Computed values

We ran HSE on C on Si's site near the interface of SiO2 on 4H-SiC(11-20) (0.6 Å into the amorphous SiO2 from interface 2, at a site bonded to 1 C + 3 O) (remark: one site in one model; a metastable level; this method missed its lab check) and found that its Et − Ev (+1/0), a-SiO₂ is 2.36 eV and its CTL (+1/0) depth below the a-SiO₂ CBM is 5.11 eV. When near-interfacial oxygen vacancy in the SiO₂/Ge(001) system (d = 2.8 Å from interface 2 into a-SiO₂, local coordination 2 × Si) is calculated with HSE (remark: one site in one model; one charge is only metastable; not converged with the cell's size; this method missed its lab check), the Et − Ev (+2/0), a-SiO₂ is 2.64 eV and the CTL (+2/0) depth below the a-SiO₂ CBM is 4.83 eV. When interstitial H near the interface of SiO2 on Si(001) (0.4 Å into the amorphous SiO2 from interface 1, bonded to 1 O at charge +1, bonded to 1 Si at charge -1) is calculated with HSE (remark: one site in one model; a metastable level; its rebonding leaves an atom further out short of a bond; this method missed its lab check), the Et − Ev (0/-1), a-SiO₂ is 4.33 eV and the CTL (0/-1) depth below the a-SiO₂ CBM is 3.15 eV. When interstitial silicon near the interface of SiO₂ on Si₃N₄ (2.4 Å inside amorphous Si₃N₄ from interface 1, 2×N + 1×O + 1×Si bonding in charge state +2, 2×N + 1×Si in charge state -2) is calculated with HSE (remark: one site in one model; a metastable level; includes a wider rearrangement of the stack; the defect moves or rebonds away from this site; its depth differs with its charge; this method missed its lab check), the Et − Ev (-1/-2), a-SiO₂ is 5.69 eV and the CTL (-1/-2) depth below the a-SiO₂ CBM is 1.78 eV. When hydrogen interstitial close to the amorphous Al₂O₃/amorphous SiO₂ interface (within amorphous SiO₂, 3.6 Å off interface 1, attached to 1 O in charge state q = +1, to 1 Si in charge state q = -1) is calculated with HSE (remark: one site in one model; a metastable level; its depth differs with its charge; this method missed its lab check), the Et − Ev (0/-1), a-SiO₂ is 2.83 eV and the CTL (0/-1) depth below the a-SiO₂ CBM is 4.64 eV.